Simulation summary

Within DFT-r2SCAN, TaNb6Mo3 in P21/m is found to have a nearest-neighbour bond length d(Nb–Mo) of 2.76 angstrom, a first-neighbor distance r(Nb–Nb) of 2.82 angstrom and a nearest-neighbour bond length d(Ta–Nb) of 2.84 angstrom.

Rh1 Y1 Zn11 in C2/m was studied in DFT-r2SCAN, where its Re(ε) at 633 nm equals -9.3 and its imaginary relative permittivity (2nk) at 633 nm equals 18.

Within r2SCAN+rVV10, K4 Np1 Pr3 S8 in R-3m is found to have an in-plane (ab) electron effective mass of 0.53 m_0 and a me* along c of 0.80 m_0.

Ac1 Ga1 Hf1 O5 in C2/c was studied in DFT-HSE06, where its calculated band gap equals 5.54 eV.